Simulation summary

| crystal | case | method | remark | result |
|---|---|---|---|---|
| perovskite SrTiO3/SrHfO3 (001) superlattice | 2 and 2 cation planes in turn, stress-free, space group Pmc21, pseudocubic axes a ≤ b | PBEsol on r2SCAN+rVV10 geometries | not checked against measurements | ⟨Z*_aa⟩ of Sr 2.54 e; average Z*_bb(Sr) 2.54 e; mean Born effective charge Z*_cc of Sr 2.54 e; ⟨Z*_aa⟩ of Ti 5.87 e; average Z*_bb(Ti) 5.87 e; mean Born effective charge Z*_cc of Ti 5.91 e |
| (Mg, Ta) co-doped SrZrO3 perovskite (1 Mg and 2 Ta on Zr sites per 8 f.u.) | lowest arrangement found, stress-free, space group P-1, pseudocubic axes a ≤ b ≤ c | PBEsol on r2SCAN+rVV10 geometries | not checked against measurements | ⟨Z*_aa⟩ of Sr 2.54 e; average Z*_bb(Sr) 2.50 e; mean Born effective charge Z*_cc of Sr 2.54 e; ⟨Z*_aa⟩ of Mg 2.43 e; average Z*_bb(Mg) 2.61 e; mean Born effective charge Z*_cc of Mg 2.61 e |
| La/Sc co-substituted Sr4Ti3O10 (Ruddlesden-Popper phase, 1 La replacing Sr and 1 Sc replacing Ti in 2 f.u.) | lowest arrangement found, stress-free, space group P1, the ideal Ruddlesden-Popper cell's axes a ≤ b | PBEsol on r2SCAN+rVV10 geometries | not checked against measurements; the Ruddlesden-Popper cell can't hold tilts that may lower it | ⟨Z*_aa⟩ of Sr 2.46 e; average Z*_bb(Sr) 2.43 e; mean Born effective charge Z*_cc of Sr 2.74 e; ⟨Z*_aa⟩ of La 3.97 e; average Z*_bb(La) 4.45 e; mean Born effective charge Z*_cc of La 3.96 e |